DFT results

Crystal  Symmetry  System  Theory  Result
ThRu2Ge2  I4/mmm  -  r²SCAN+SOC  density of states within about 0.2 eV of the Fermi level 0.447 states/eV per atom
InGaAl2P4  R3m  -  HSE06  calculated band gap 1.95 eV
In3PAsSb  Imm2  biaxially strained by +1.5% in the (001) plane  TPSS  energy relative to the unstrained cell 2.417 meV/atom; mean in-plane stress, positive in tension 0.941 GPa
LaZn2SnAs  P4/nmm  -  PET-OMat-S (machine-learned potential)  shear modulus (Hill average) 7.40 GPa; Young's modulus (Hill average) 21.35 GPa; elastic constant C11 72.38 GPa; elastic constant C12 67.18 GPa; elastic constant C13 46.44 GPa; elastic constant C33 87.48 GPa